Computed values

OFR2 run on Nb4W (space group C2/m) finished: calculated band-gap energy = 0.00 eV
DFT (LDA) run on In3NP2 (space group C222) finished: calculated band-gap energy = 0.00 eV